Simulation summary

[RPBE] a single Rh adatom on two layers of pseudomorphic Rh on Ru(0001) (remark: the same calculation in r2SCAN+rVV10 missed its lab check on metal adatoms; the program warned about an electronic state; functionals disagree on its spin; the added element's arrangement is assumed): energy of adsorption from the free atom (negative for stable adsorption) = -3.893 eV
[r²SCAN+rVV10] a single Au adatom on Cu(111) under 1.5% of biaxial tension (remark: this method missed its lab check on metal adatoms): energy of adsorption from the free atom (negative for stable adsorption) = -3.497 eV